Computed values

formula & space group & system & method & remark & result \\
\hline
(111)-oriented TiN with one NH on every N site of the next growth layer & - & Ti atom (in C6H18N3Ti; bonded to 3 N, and to 3 N of the surface) of the adsorbed product of the step N-Ti(NEtMe)3* + NH3 → N-Ti(NH2)(NEtMe)2* + HNEtMe (earlier: Ti(NEtMe)4 binds at N-H and loses NEtMe as HNEtMe), coverage 1.08 per nm² & r2SCAN on r2SCAN+rVV10 geometries & an idealized termination; the product may have lower forms & Bader charge on Ti in the ground state 2.10 e; final-state Bader charge of Ti, including the core-hole charge 1.75 e; increase in the adsorbate's Bader electron population with the core hole (an overestimate of the charge transfer) 1.06 \\
(2×1)-reconstructed Si(100) surface with each dimer atom capped by one F & - & Ti atom (bonded to 4 N, and to F of the surface) of intact adsorbed Ti(NMe2)4, coverage 0.85 per nm² & r2SCAN on r2SCAN+rVV10 geometries & partly dissociated, with a bond stretched by over 18%; at best metastable, as a reacted form is lower & Bader charge on Ti in the ground state 2.03 e; final-state Bader charge of Ti, including the core-hole charge 1.76 e; increase in the adsorbate's Bader electron population with the core hole (an overestimate of the charge transfer) 0.18 \\
an extra Ti atom in amorphous HfSiO4 & - & charge +3, mean over cells' lowest sites & r²SCAN & a learned potential made the glass & Bader charge on the Ti atom 2.03 e; total spin magnetic moment 1 μ_B \\
bare C54-TiSi2(001) & - & surface Ti atom (bonded to H and 8 Si, and to C of the adsorbate; level with the adsorbate-free surface's top heavy atom; one of 2 alike) beside intact adsorbed Ta(NMe2)5, coverage 0.64 per nm² & r2SCAN on r2SCAN+rVV10 geometries & the thin slab distorts; the surface is metastable, as it has a lower form; at best metastable, as a reacted form is lower & Bader charge on Ti in the ground state 1.24 e; final-state Bader charge of Ti, including the core-hole charge 0.84 e \\
HfZrO4 & Pc & N on O's site next to Ti on Hf's site, polar orthorhombic phase, Hf and Zr in alternate (001) planes, charge +3, on the O site with 2 Hf at 2.04 to 2.13 Å and 1 Zr at 2.17 Å, atom: Ti with 6 O at 1.91 to 2.23 Å and 1 N at 1.98 Å, part of the defect & r²SCAN & - & ground-state Bader charge of Ti 2.22 e \\
adsorbate-free Cu(111) & - & Ti atom (in C4H12N2Ti; bonded to 2 N, and to 4 Cu of the surface) of the adsorbed product of the step Ti(NMe2)3* → Ti(NMe2)2* + NMe2* (earlier: Ti(NMe2)4 dissociates at its bond to NMe2), coverage 1.14 per nm² & r2SCAN on r2SCAN+rVV10 geometries & the product may have lower forms & Bader charge on Ti in the ground state 1.70 e; final-state Bader charge of Ti, including the core-hole charge 1.29 e; increase in the adsorbate's Bader electron population with the core hole (an overestimate of the charge transfer) 1.21 \\
TiN(111)/orthorhombic Hf$_{0.5}$Zr$_{0.5}$O$_{2}$/TiN(111) stack & - & Ti atom (bonded to 2 O at 1.97 to 2.21 Å, 3 N at 1.99 to 2.10 Å and 1 F at 2.22 Å; bonded to the added F; in the electrode's outer plane that the polarization points towards) at interstitial F (1.1 Å outside the electrode's outer plane that the polarization points towards) in a stack & r²SCAN & one small model of the interface; the stack's own moments are left out & Bader charge on Ti in the ground state 1.78 e \\
Mo3Si & Pm-3n & Ti migration by the interstitial mechanism & r²SCAN & - & titanium Bader net charge in the minimum-energy state 1.25 e; magnetic moment of the titanium atom in the minimum-energy configuration 0 μ_B; relaxation volume in the lowest-energy state 26.3 Å3; shortest Ti–Mo interatomic distance in the most stable configuration 2.46 angstrom; shortest Ti–Si interatomic distance in the most stable configuration 2.69 angstrom \\
bare anatase TiO2(101) & - & surface Ti atom (bonded to 5 O, and to Cl of the adsorbate; 0.8 Å below the adsorbate-free surface's top heavy atom; one of 3 alike) beside intact adsorbed HfCl4, coverage 0.86 per nm² & r2SCAN on r2SCAN+rVV10 geometries & - & Bader charge on Ti in the ground state 2.28 e; full span of initial-state Ti 2p3/2 XPS shifts within the set of like atoms (highest − lowest) 0.17 eV \\
monoclinic ZrO2(010) between TiN(001) electrodes & - & Ti atom (bonded to 4 N at 2.04 to 2.14 Å and 1 O at 2.23 Å; 3.3 Å from the defect's centre; in the electrode's outer plane) at Al on N's site (2.4 Å into the monoclinic ZrO2(010) from the electrode's outer plane) in a stack & r²SCAN & one small model of the interface; the stack has a lower, rebuilt form; includes a wider rearrangement of the stack; atoms move off their sites; the stack's own moments are left out & Bader charge on Ti in the ground state 1.56 e \\
bare Ti(0001) & - & surface Ti atom (bonded to 9 Ti, and to O and Ru of the adsorbate; 0.2 Å below the adsorbate-free surface's top heavy atom; one of 2 alike) beside reacted RuO4 (split into ORu (on Ti) and 3 × O (on Ti)), coverage 0.84 per nm² & r2SCAN on r2SCAN+rVV10 geometries & other products may be lower & Bader charge on Ti in the ground state 0.52 e; final-state Bader charge of Ti, including the core-hole charge -0.29 e; full span of initial-state Ti 2p3/2 XPS shifts within the set of like atoms (highest − lowest) 0.08 eV \\
cubic ScAl & Pm$\bar{3}$m, cubic & titanium diffusing by the vacancy mechanism, on Sc's site, paired with a vacancy of Sc & r²SCAN & - & titanium Bader net charge in the minimum-energy state 0.79 e; magnetic moment of the titanium atom in the minimum-energy configuration 0.28 μ_B; relaxation volume in the lowest-energy state -17.7 Å3; shortest Ti–Al interatomic distance in the most stable configuration 2.80 angstrom; shortest Ti–Sc interatomic distance in the most stable configuration 3.29 angstrom \\